First-principles data

| Crystal | Space group | Method | Result |
|---|---|---|---|
| barium actinium neptunium oxide Ba2AcNpO6 | P21/c | r²SCAN | hole mass (at 20° from the normal to the bc plane) 13 m_e; hole mass (along b) 14 m_e |
| C7H10S2 | Fdd2 | r2SCAN+rVV10 | hole mass (along a) 4.0 m_e; hole mass (along b) 5.5 m_e; hole mass (along c) 5.9 m_e |
| Ag2CdSnSe2S2 | C2 | r2SCAN+rVV10 | hole mass (at 9° from c) 0.77 m_e; hole mass (along b) 0.84 m_e; hole mass (at 9° from the normal to the bc plane) 0.87 m_e |
| rubidium cerium chloride RbCeCl5 | C2/c | r2SCAN+rVV10 | hole mass (at 11° from [10−1]) 5.2 m_e; hole mass (at 14° from [101]) 7.8 m_e; hole mass (along b) 16 m_e |